Computed values

When Hf$_{3}$Zr$_{2}$MnGaSb$_{2}$ (Amm2, no. 38) is calculated with PET-OMat-S (machine-learned potential) (remark: doubtful: the cell and its end members may not have kept one structure), the excess enthalpy over a mechanical mixture of P$\bar{6}$2m Hf$_{3}$Zr$_{3}$GaSb$_{2}$ and P$\bar{6}$2m Hf$_{3}$Mn$_{3}$GaSb$_{2}$ is 36.52 meV per atom.